* a-Ga-Zn-O (cation ratio Ga:Zn = 1:5), Zn atom (neighbours O at 1.90, 1.94, 1.98 and 2.11 Å; nearest metal Zn at 2.92 Å; 2.33 Å from the defect) at interstitial H (charge +1; as a hydroxyl; nearest metals Zn at 2.3 Å, Zn at 2.4 Å, Zn at 2.4 Å, Ga at 2.6 Å and Zn at 3.1 Å): r2SCAN (remark: such values missed their lab check; a learned potential made the glass; includes a lasting rearrangement of the glass) quadrupole coupling C_Q of ⁶⁷Zn 21.7 MHz, field-gradient asymmetry η 0.76